Compound, Symmetry, experiment, Method, Result
Al₂Nb, "Cmcm, no. 63", -, r2SCAN, bare Drude plasma energy 4.13 eV; lowest bare plasma energy over all polarisations 3.32 eV; lowest plasmon excitation energy 17.75 eV; solar energy absorption of an opaque layer 47 %; T_lum (film thickness 10 nm) 24 %; width of the hyperbolic region 0.00 eV
Pd₈As₂S, "C2/m, no. 12", -, r2SCAN, imaginary part of the dielectric constant due to interband transitions at 0.5 eV 61; imaginary part of the dielectric constant due to interband transitions at 0.75 eV 46; imaginary part of the dielectric constant due to interband transitions at 1 eV 33; imaginary part of the dielectric constant due to interband transitions at 1.25 eV 30; imaginary part of the dielectric constant due to interband transitions at 1.5 eV 23; imaginary part of the dielectric constant due to interband transitions at 2 eV 15
NiPd₂O₆Se, "C2/c, no. 15", -, r2SCAN+U, B/G 2.05; speed of sound (longitudinal) 6.00 km s⁻¹; transverse speed of sound 3.26 km s⁻¹; Debye sound velocity v_D 3.64 km s⁻¹; Θ_D 482 K; amorphous limit of the lattice thermal conductivity 1.4 W/(m K)
ZnRb₂P₂Se₆, "P1̄, no. 2", -, r2SCAN+rVV10, energy separation between the two highest valence bands 0.02 eV
LaInAl3, Imma, -, r2SCAN, colour parameter L* 87; a* coordinate in CIELAB color space 0.00; CIELAB yellow-blue coordinate b* 2; C* (CIELAB color) 2
InZnCuRh, "F4̄3m, no. 216", -, r2SCAN, "Re ε_r at 633 nm wavelength -4.9; optical dielectric constant (imaginary part, 633 nm) 8.3"
C19H20O, Cmc21, -, r2SCAN+rVV10 shifted to the HSE06 gap, index of refraction for a-polarized light (589 nm) 1.97; RI at 589 nm (along b) 1.72; refractive index along the c axis at 589 nm 1.74
Rh₄Ni₃Cr, "Pmma, no. 51", -, r2SCAN, Cr atomic magnetic moment μ(Cr) -2.66 Bohr magnetons
In₂Ca₃Sb₄, "Pnnm, no. 58", -, r2SCAN+rVV10, average Bader volume of Ca 15.3 Å³; average Bader volume of In 25.6 Å³; average Bader volume of Sb 44.6 Å³
Ni₂P₅O₁₅, "P2/c, no. 13", -, HSE06, calculated E_gap 0.0 eV
TaFeCaO₅, "C2/c, no. 15", -, r2SCAN+U, [101] hole mass 1.5 m₀; effective hole mass 5° away from the [101̄] direction 29 m₀; hole effective mass along [010] 31 m₀
Cu₆BiS₆, "Cm, no. 8", -, r2SCAN, DOS at the Fermi level (SOC included) 0.60 per eV per atom
CeSbTe, "P4/nmm, no. 129", -, r2SCAN+rVV10, logarithmic derivative of the magnetic moment with respect to volume 0.84; bulk modulus −V(∂P/∂V) 58.2 GPa
CoAgF₅, "C2/c, no. 15", -, r2SCAN+U, m*_DOS (electrons) 8.4 m₀; effective density of states at the conduction band edge at 300 K 6.1e+20 per cm³; separation between the lowest conduction band and the next one of the same spin 0.67 eV; hole eff. mass 2.6 m₀; hole density-of-states effective mass 4.1 m₀; valence-band effective DOS at 300 K 2.1e+20 per cm³
SnGaSr₂Te₅, "Cmc2₁, no. 36", -, r2SCAN+rVV10, Te 5s orbital occupancy per atom 1.8; DOS-weighted average of E − E_F over occupied Te 5s states -10.87 eV; Te 5p orbital occupancy per atom 4.7; DOS-weighted average of E − E_F over occupied Te 5p states -2.22 eV
W₂GaCuO₈, "C2/c, no. 15", -, HSE06, calculated minimum direct energy gap 1.91 eV; calculated band gap with SOC 1.75 eV; calculated lowest direct bandgap including spin-orbit interaction 1.87 eV
C₄H₂Cl₂N₄O₂, "C2/c, no. 15", -, r2SCAN+rVV10 shifted to the HSE06 gap, principal refractive index at 589 nm (axis nearly normal to the ab plane) 1.65; RI at 589 nm (along b) 1.99; refractive index at 589 nm for light polarized at 7° to a 2.12
Cd₄HgCl₈, "C2/m, no. 12", -, r2SCAN+rVV10, m_e* along b 0.48 m₀; effective electron mass at 12° to the ab-plane normal 0.95 m₀; electron effective mass at 12° from the a axis 1.9 m₀
CsHP₂O₆, "P1̄, no. 2", -, r2SCAN, Cs 5p orbital occupancy per atom 6.0; occupied Cs 5p band centre relative to the VBM -5.12 eV; H 1s orbital occupancy per atom 0.4; occupied H 1s band centre relative to the VBM -7.72 eV; P 3p orbital occupancy per atom 1.2; occupied P 3p band centre relative to the VBM -5.46 eV
Zn₇Ni, "Fm3̄m, no. 225", -, r2SCAN, volume per atom 13 A^3/atom
Pu₃NpRb₄S₈, "R3̄m, no. 166", -, HSE06, calculated E_gap 1.7 eV
BaCaS2, P63/mmc, -, r2SCAN+rVV10, EFG V_zz (Ba) -12.0 ×10²¹ V/m²; asymmetry parameter η of the Ba EFG tensor 0.00; modulus of the barium nuclear quadrupole coupling e²Qq/h 68.3 MHz; highest zero-field quadrupole resonance frequency of the Ba nuclei 34.1 MHz; EFG V_zz (Ca) 0.57 ×10²¹ V/m²; asymmetry parameter η of the Ca EFG tensor 0.00
double perovskite InBa₂SbO₆, -, InBa2SbO6 (tetragonal): density = 7.33 g/cm³, r2SCAN, energy above hull (E_hull) 0.0 meV/atom; cohesion energy 5.02 eV per atom; density ρ 7.08 g/cm³; formation enthalpy with spin-orbit coupling -2.404 eV per atom
GaPt₂SrGe, "P4/nmm, no. 129", -, r2SCAN, plasma frequency 4.62 eV; Fermi velocity v_F (rms) 6.20 ×10⁵ m/s; product of electrical resistivity ρ and carrier mean free path λ 15.3 ×10⁻¹⁶ Ω m²; lowest Drude plasma frequency 2.80 eV; ħω_p (max) 5.30 eV; ρ_0λ along the best axis 11.8 ×10⁻¹⁶ Ω m²